DFT results

crystal, space group, case, method, remark, γ_surf [J m⁻²]
Bi3SbSe2Te4, Cm, "(010) surface, 4.3 Å film", PET-OMAD-S+D3(BJ) (machine-learned potential), -, 0.59
Rb4HCl3, P4/mmm, "(110) surface, 9.7 Å film", GGA-PBEsol, -, 0.11
Fe1 Ni1, "P-6m2, no. 187", "(11-20) surface plane, 6.2 Å thick layer", GGA-PBE, doubtful: it includes the strain energy of another functional's geometry, 2.56
Al1 As1 Ga2 P2, "P3m1, no. 156", "(11-20) surface plane, 7.9 Å thick layer", PBE+D3(BJ), doubtful: it includes the strain energy of another functional's geometry, 0.98
Co1 Ni3 Si4, "P2_1/m, no. 11", "(001) surface plane, 7.7 Å thick layer", GGA-PBE, -, 1.92
wulfenite (lead molybdate), -, "(001) surface plane, 6.0 Å thick layer", GGA-PBEsol, -, 0.24
tantala, "Pmmn, no. 59", "(010) surface plane, 13.0 Å thick layer", GGA-PBEsol, -, 0.74
Cs2O, Pnnm, "(001) surface, 6.3 Å film", GGA-PBEsol, -, 0.28
Cr1 Li2 O3, "C2/c, no. 15", "(001) surface plane, 4.7 Å thick layer", MACE-MPA-0 (machine-learned potential), -, 0.98
β-Sn3N4, P63/m, "(0001) surface, 8.6 Å film", r2SCAN+D3(BJ)+SOC, doubtful: it includes the strain energy of another functional's geometry, 1.98
cesium cadmium bromide, "P6_3/mmc, no. 194", "(10-10) surface plane, 19.8 Å thick layer", GGA-PBE, doubtful: it includes the strain energy of another functional's geometry, 0.06
Au1 Cu1 Sn2, "P-3m1, no. 164", "(11-20) surface plane, 6.3 Å thick layer", GGA-PBEsol, -, 0.92